| Formula | Space group | Case | Method | Remark | Result |
|---|---|---|---|---|---|
| β-Si3N4 | P63/m | Ge on Si's site, charge -1, spin 1/2, about Cs symmetry, nucleus: Si with 4 N at 1.70 to 1.75 Å, 3.15 Å from the atom with the most spin | PBEsol on HSE06 geometries | this charge is never the stable one | ∫(ρ↑ − ρ↓) dV over the atom's Voronoi cell 0.009 electrons |
| diamond cubic Si | Fd-3m | Pd on Si's site, charge +1, spin 1/2, about C3v symmetry, nucleus: Pd with 4 Si at 2.38 to 2.40 Å, part of the defect, 2.4 Å from the atom with the most spin | PBEsol on HSE06 geometries | - | ∫(ρ↑ − ρ↓) dV over the atom's Voronoi cell 0.157 electrons |
| monoclinic HfO2 | P21/c | N on O's site next to N on O's site, charge -1, spin 1/2, on the O site with 4 Hf at a mean 2.20 Å and the O site with 4 Hf at a mean 2.20 Å, about Ci symmetry, nucleus: Hf with 6 O at 2.06 to 2.27 Å and 1 N at 2.23 Å, 2.23 Å from the atom with the most spin, mean of 2 alike | HSE06 | this charge is never the stable one | ∫(ρ↑ − ρ↓) dV over the atom's Voronoi cell 0.011 electrons; site-projected net spin of p character (PAW sphere) 0.002 electrons; integrated d spin density inside the atomic PAW sphere 0.007 electrons |
| 3C-SiC | F-43m | hydrogen–vacancy defect pair (H_{i}–V_{Si}), 3C polytype, charge -1, spin 1, about C3v symmetry, nucleus: Si with 4 C at 1.83 to 1.91 Å, 1.83 Å from the atom with the most spin, mean of 6 alike | PBEsol on HSE06 geometries | - | ∫(ρ↑ − ρ↓) dV over the atom's Voronoi cell 0.013 electrons |
| zinc-blende GaAs | F-43m | Cl on As's site, charge +1, spin 1/2, about C3v symmetry, nucleus: Ga with 3 As at 2.45 to 2.46 Å, with the most spin | HSE06 | this charge is never the stable one | ∫(ρ↑ − ρ↓) dV over the atom's Voronoi cell 0.422 electrons; spin-up minus spin-down s occupation in the atom's PAW sphere 0.141 electrons; site-projected net spin of p character (PAW sphere) 0.195 electrons; integrated d spin density inside the atomic PAW sphere -0.002 electrons |
| α-quartz SiO2 | P3221 | scandium substituting for silicon (Sc_{Si}), charge +1, spin 1, about C1 symmetry, nucleus: Si with 4 O at 1.59 to 1.67 Å, 3.96 Å from the atom with the most spin | PBEsol on HSE06 geometries | a lower, rearranged state exists | ∫(ρ↑ − ρ↓) dV over the atom's Voronoi cell -0.006 electrons |
| zinc-blende SiGe | F-43m | interstitial F, an ordered alloy, charge 0, spin 1/2, about Cs symmetry, nucleus: Si with 4 Ge at 2.38 to 2.40 Å, 5.51 Å from the atom with the most spin | PBEsol on HSE06 geometries | this charge is never the stable one | ∫(ρ↑ − ρ↓) dV over the atom's Voronoi cell 0.023 electrons |
| monoclinic HfZrO4 | Pc | oxygen vacancy (V_{O}), polar orthorhombic phase, Hf and Zr in alternate (001) planes, charge +1, spin 1/2, on the O site with 1 Hf and 2 Zr at a mean 2.11 Å, about C1 symmetry, nucleus: Hf with 7 O at 2.04 to 2.27 Å, 6.48 Å from the atom with the most spin | r²SCAN on HSE06 geometries | - | ∫(ρ↑ − ρ↓) dV over the atom's Voronoi cell 0.004 electrons |